{"formula": "the gas-phase dissociation GaMe2(SiMe3)⁻ → GaMe2 + SiMe3⁻", "xc": "ωB97M-V//ωB97X-D3(BJ)", "remark": "not checked against measurements", "dissociation energy at 0 K [eV]": 2.21}
{"formula": "loss of F⁺ from gas-phase InF2(NH2)⁺ leaving neutral InF(NH2)", "xc": "ωB97M-V//ωB97X-D3(BJ)", "remark": "not checked against measurements", "dissociation energy at 0 K [eV]": 12.27}
{"formula": "dissociation of ReO2Br⁻ into ReO2 and Br⁻ in the gas phase", "xc": "ωB97M-V//ωB97X-D3(BJ)", "remark": "not checked against measurements", "dissociation energy at 0 K [eV]": 3.43}
{"formula": "gas-phase dissociation Hf(NMe2)2(OiPr)⁺ → Hf(NMe2)(OiPr)⁺ + NMe2", "xc": "ωB97M-V//ωB97X-D3(BJ)", "remark": "not checked against measurements", "dissociation energy at 0 K [eV]": 4.18}
{"formula": "dissociation of MnI(CO)⁻ into Mn(CO) and I⁻ in the gas phase", "xc": "ωB97M-V//ωB97X-D3(BJ)", "remark": "not checked against measurements; spin-contaminated; a ligand is only loosely held, with no true bond", "dissociation energy at 0 K [eV]": 0.92}
{"formula": "gas-phase cleavage of the parent ion CrO2(NH2)2⁺ into the fragment ion CrO(NH2)2⁺ and atomic O", "xc": "ωB97M-V//ωB97X-D3(BJ)", "remark": "not checked against measurements; unsure, as CCSD(T) disagrees; the double hybrid and the other functionals disagree; spin-contaminated", "dissociation energy at 0 K [eV]": 3.25}
{"formula": "gas-phase dissociation GeH3(NHMe)⁺ → GeH3⁺ + NHMe", "xc": "ωB97M-V//ωB97X-D3(BJ)", "remark": "not checked against measurements", "dissociation energy at 0 K [eV]": 2.89}
{"formula": "the gas-phase dissociation PbOF⁻ → PbO + F⁻", "xc": "ωB97M-V//ωB97X-D3(BJ)", "remark": "not checked against measurements; unsure, as CCSD(T) disagrees", "dissociation energy at 0 K [eV]": 2.36}
{"formula": "gas-phase dissociation PH2(NEt2)⁺ → PH(NEt2)⁺ + H", "xc": "ωB97M-V//ωB97X-D3(BJ)", "remark": "not checked against measurements", "dissociation energy at 0 K [eV]": 1.92}
{"formula": "gas-phase cleavage of the parent ion GeHI⁺ into the fragment ion GeH⁺ and atomic I", "xc": "ωB97M-V//ωB97X-D3(BJ)", "remark": "not checked against measurements", "dissociation energy at 0 K [eV]": 1.45}
{"formula": "gas-phase dissociation Nb(O)Me⁺ → NbMe⁺ + O", "xc": "ωB97M-V//ωB97X-D3(BJ)", "remark": "not checked against measurements; unsure, as CCSD(T) disagrees", "dissociation energy at 0 K [eV]": 6.84}
{"formula": "bond cleavage in gaseous FeI(CO)⁻ yielding Fe(CO)⁻ and a neutral I atom", "xc": "ωB97M-V//ωB97X-D3(BJ)", "remark": "not checked against measurements; spin-contaminated", "dissociation energy at 0 K [eV]": 4.23}
{"formula": "gas-phase dissociation InCl(NEtMe)⁻ → In(NEtMe)⁻ + Cl", "xc": "ωB97M-V//ωB97X-D3(BJ)", "remark": "not checked against measurements", "dissociation energy at 0 K [eV]": 4.88}
{"formula": "the gas-phase dissociation As(CF3)2⁻ → As(CF3)⁻ + CF3", "xc": "ωB97M-V//ωB97X-D3(BJ)", "remark": "not checked against measurements", "dissociation energy at 0 K [eV]": 3.36}
{"formula": "gas-phase dissociation ZnCl(StBu)⁺ → Zn(StBu)⁺ + Cl", "xc": "ωB97M-V//ωB97X-D3(BJ)", "remark": "not checked against measurements", "dissociation energy at 0 K [eV]": 3.20}
{"formula": "bond cleavage in gaseous HfCl3Br⁻ yielding HfCl3⁻ and a neutral Br atom", "xc": "ωB97M-V//ωB97X-D3(BJ)", "remark": "not checked against measurements", "dissociation energy at 0 K [eV]": 4.34}
{"formula": "PtCl(CO)⁺ + CO dissociation channel of isolated PtCl(CO)2⁺", "xc": "ωB97M-V//ωB97X-D3(BJ)", "remark": "not checked against measurements", "dissociation energy at 0 K [eV]": 2.27}
{"formula": "gas-phase dissociation GaMe2(OiPr)⁻ → GaMe2 + OiPr⁻", "xc": "ωB97M-V//ωB97X-D3(BJ)", "remark": "not checked against measurements", "dissociation energy at 0 K [eV]": 2.40}
{"formula": "gas-phase dissociation Ta(NtBu)(NH2)3⁻ → Ta(NH2)3⁻ + NtBu", "xc": "ωB97M-V//ωB97X-D3(BJ)", "remark": "not checked against measurements; the ion is at best metastable", "dissociation energy at 0 K [eV]": 5.81}
{"formula": "the gas-phase dissociation GeMe3(NCO)⁻ → GeMe3 + NCO⁻", "xc": "ωB97M-V//ωB97X-D3(BJ)", "remark": "not checked against measurements; the ion is at best metastable; a dipole-bound anion wouldn't show in this basis", "dissociation energy at 0 K [eV]": 0.30}
{"formula": "gas-phase dissociation Ga(OMe)2⁺ → Ga(OMe)⁺ + OCH3", "xc": "ωB97M-V//ωB97X-D3(BJ)", "remark": "not checked against measurements; unsure, as CCSD(T) disagrees", "dissociation energy at 0 K [eV]": 2.90}
{"formula": "gas-phase dissociation InMe2(OCH2CF3)⁺ → InMe2⁺ + OCH2CF3", "xc": "ωB97M-V//ωB97X-D3(BJ)", "remark": "not checked against measurements", "dissociation energy at 0 K [eV]": 0.85}
{"formula": "gas-phase dissociation Ru(acac)2(CO)⁺ → Ru(acac)2 + CO⁺", "case": "acac: acetylacetonato", "xc": "ωB97M-V//ωB97X-D3(BJ)", "remark": "not checked against measurements", "dissociation energy at 0 K [eV]": 8.79}
{"formula": "loss of neutral O2CH from HfCl3(O2CH)⁻ to form HfCl3⁻ in the gas phase", "xc": "ωB97M-V//ωB97X-D3(BJ)", "remark": "not checked against measurements", "dissociation energy at 0 K [eV]": 5.38}
{"formula": "loss of H⁺ from gas-phase GeH2(NH2)2⁺ leaving neutral GeH(NH2)2", "xc": "ωB97M-V//ωB97X-D3(BJ)", "remark": "not checked against measurements", "dissociation energy at 0 K [eV]": 8.17}
{"formula": "the gas-phase dissociation SiF2(OtBu)⁻ → SiF(OtBu) + F⁻", "xc": "ωB97M-V//ωB97X-D3(BJ)", "remark": "not checked against measurements", "dissociation energy at 0 K [eV]": 3.10}
{"formula": "gas-phase dissociation Sn(O)Me⁺ (rearranged) → SnMe⁺ + O", "xc": "ωB97M-V//ωB97X-D3(BJ)", "remark": "not checked against measurements", "dissociation energy at 0 K [eV]": 5.07}
{"formula": "the gas-phase dissociation SiHFCl⁻ → SiHF + Cl⁻", "xc": "ωB97M-V//ωB97X-D3(BJ)", "remark": "not checked against measurements", "dissociation energy at 0 K [eV]": 1.84}
{"formula": "AlCl(OH)⁻(g) → AlCl(g) + OH⁻(g)", "xc": "ωB97M-V//ωB97X-D3(BJ)", "remark": "not checked against measurements", "dissociation energy at 0 K [eV]": 3.55}
{"formula": "NF2⁻ + H dissociation channel of gas-phase NHF2⁻ (a loose complex of fragments)", "xc": "ωB97M-V//ωB97X-D3(BJ)", "remark": "not checked against measurements", "dissociation energy at 0 K [eV]": 3.82}
{"formula": "dissociation of SnF3Br⁻ into SnF3 and Br⁻ in the gas phase", "xc": "ωB97M-V//ωB97X-D3(BJ)", "remark": "not checked against measurements", "dissociation energy at 0 K [eV]": 2.32}
{"formula": "gas-phase dissociation ZrMeCl⁻ → ZrCl⁻ + CH3", "xc": "ωB97M-V//ωB97X-D3(BJ)", "remark": "not checked against measurements", "dissociation energy at 0 K [eV]": 3.10}